First-principles data

* 4H hexagonal Ag, (0001) face, 7.2 Å film: MACE-MPA-0 (machine-learned potential) surface energy σ 0.70 J/m² [observed: Ag (Fm-3m): mean surface energy 1.14 J/m² (crystal-vapour)]
* β-Si<sub>3</sub>N<sub>4</sub>, (0001) face, 7.3 Å film: PBE (remark: doubtful: it includes the strain energy of another functional's geometry) surface energy σ 2.68 J/m² [observed: Si3N4 (phase not stated): mean surface energy 1.8 J/m² (clean powder surface)]
* TiPtSi2 (Pmn21), (100) surface, 4.0 Å film: PBE surface energy σ 1.12 J/m²
* pyrite-type AuSb<sub>2</sub>, (001) face, 13.3 Å film: PBEsol surface energy σ 0.49 J/m²
* orthorhombic FeMoAs<sub>2</sub> (Pmn2<sub>1</sub>, no. 31), (100) face, 8.4 Å film: PBE surface energy σ 1.42 J/m²
* orthorhombic PtAgCu<sub>2</sub> (Pmm2, no. 25), (110) face, 6.6 Å film: PBEsol surface energy σ 1.41 J/m²
* wurtzite MgTe, (10-10) face, 16.0 Å film: PBE surface energy σ 0.29 J/m²
* trigonal PdAuSn<sub>2</sub> (P-3m1, no. 164), (10-10) face, 10.8 Å film: PBE (remark: doubtful: it includes the strain energy of another functional's geometry) surface energy σ 0.70 J/m²